{"compound": "monoclinic C7H3Br2N", "space_group": "C2/m, No. 12", "method": "r2SCAN+rVV10", "enthalpy of formation [eV per atom]": 0.15}
{"compound": "rhombohedral Rb4EuI6", "space_group": "R-3c, No. 167", "method": "r2SCAN+rVV10", "enthalpy of formation [eV per atom]": -1.76}
{"compound": "AlCrSe3", "space_group": "Cmc21", "method": "r2SCAN+rVV10", "enthalpy of formation [eV per atom]": -0.92}
{"compound": "orthorhombic Ti2Pd3Al", "space_group": "Cmmm, No. 65", "method": "r²SCAN", "enthalpy of formation [eV per atom]": -0.68}
{"compound": "hexagonal Mg3Ru3Ga2B", "space_group": "P-62m, No. 189", "method": "r²SCAN", "enthalpy of formation [eV per atom]": -0.26}
{"compound": "trigonal Cu2FeF9", "space_group": "P-3m1, No. 164", "method": "r2SCAN+U", "enthalpy of formation [eV per atom]": -1.90}
{"compound": "MoAlSi", "space_group": "Fdd2", "method": "r²SCAN", "enthalpy of formation [eV per atom]": -0.39}
{"compound": "orthorhombic Ca4PdCu3", "space_group": "Pmm2, No. 25", "method": "r²SCAN", "enthalpy of formation [eV per atom]": -0.27}
{"compound": "monoclinic La2NI3", "space_group": "C2/m, No. 12", "method": "r2SCAN+rVV10", "enthalpy of formation [eV per atom]": -1.80}
{"compound": "orthorhombic potassium triniobate (KNb3O8)", "space_group": "Cmcm, No. 63", "method": "r²SCAN", "enthalpy of formation [eV per atom]": -2.85}
{"compound": "tetragonal SrCuAgSi2", "space_group": "I-4m2, No. 119", "method": "r²SCAN", "enthalpy of formation [eV per atom]": -0.31}
{"compound": "cubic Nb3V", "space_group": "Fm-3m, No. 225", "method": "r²SCAN", "enthalpy of formation [eV per atom]": 0.03}
{"compound": "Rh3Pt7", "space_group": "C2/m", "method": "r²SCAN", "enthalpy of formation [eV per atom]": -0.02}
{"compound": "BaHgS2", "space_group": "Pmc21", "method": "r2SCAN+rVV10", "enthalpy of formation [eV per atom]": -1.40}
{"compound": "orthorhombic CrRhAs2", "space_group": "Pmc21, No. 26", "method": "r²SCAN", "enthalpy of formation [eV per atom]": -0.43}
{"compound": "monoclinic La3Mg7Ir4", "space_group": "C2/m, No. 12", "method": "r²SCAN", "enthalpy of formation [eV per atom]": -0.49}